Computed values

GGA-PBEsol gives the band of the antisymmetric deformation of SiH3 bonded to Si (2 modes per cell) at the reacting site after the step SiH4(g) → SiH3* + H* (at the two atoms of one dimer (bare Si and bare Si)) on (2×1) reconstruction of clean Si(001) (2.4 nm² cell) (remark: not checked against measurements; the product may have lower forms; rough, from few k-points) an in-plane IR intensity per cell (x + y) of 79 km/mol. rev-vdW-DF2 predicts that the band of the umbrella of CH3 bonded to Si (one mode per cell) at the reacting site after the step O-H* + SiMe2(NMe2)2 → O-SiMe(NMe2)2* + CH4 on amorphous SiO2 surface carrying 4.1 × 10¹⁴ OH/cm² (1.5 nm² cell) (remark: not checked against measurements; one small patch, and a learned potential made the glass; the product may have lower forms) has an absolute IR intensity A per cell (E-field perpendicular to the surface) of 17 km/mol.